Calculated properties

Si-site Mg at the symmetric tilt grain boundary with (114) boundary plane and [1-10] tilt axis in C11b WSi2, substituting for Si 0.2 Å from the boundary plane, one solute atom per 0.82 nm² / DFT-r2SCAN (remark: not checked against measurements) / E_seg vs. substitutional solute in bulk WSi2 (E_seg < 0: segregation favored) -0.02 eV